crystal & symmetry & system & method & quadrupole coupling eQVzz/h of ²⁷Al [MHz] & net spin on the atom (in its Voronoi cell) [electrons] \\
\hline
wurtzite AlN & P6₃mc & vacant nitrogen site adjacent to substitutional zinc on the aluminum site, charge +1, spin 1/2, about Cs symmetry, nucleus: Al with 4 N at 1.88 to 1.91 Å, 2.99 Å from the atom with the most spin, mean of 2 alike & PBEsol on HSE06 geometries & -2.78 & 0.003 \\
sapphire (Al₂O₃) & - & substitutional lanthanum on the aluminum site adjacent to substitutional hafnium on the aluminum site, charge 0, spin 1/2, about C3 symmetry, nucleus: Al with 6 O at 1.84 to 2.01 Å, 3.57 Å from the atom with the most spin, mean of 3 alike & DD-PBE0 on HSE06 geometries & -3.99 & 0.001 \\